1. Dy-doped tetragonal (P42/nmc) Hf<sub>0.5</sub>Zr<sub>0.5</sub>O<sub>2</sub> with Dy on 6.25% of cation sites and compensating vacancies on 1.56% of O sites, no applied stress, one SQS realization with cell contents Hf<sub>15</sub>Zr<sub>15</sub>Dy<sub>2</sub>O<sub>63</sub>: r2SCAN+rVV10 (remark: not checked against measurements) B<sub>VRH</sub> 199 GPa, Hill average of the shear modulus, μ<sub>H</sub> 71 GPa
2. BN (F-43m), interstitial B, charge +2, spin 1/2, about C3v symmetry, nucleus: B with 4 N at 1.55 to 1.59 Å, 2.48 Å from the atom with the most spin: r2SCAN on HSE06 geometries (remark: this charge is never the stable one; in a test radical the isotropic part was over 25% off the all-electron value) isotropic ¹¹B hyperfine coupling constant 15.7 MHz, axial part b of the boron-11 hyperfine tensor (where A∥ = a + 2b) 1.13 MHz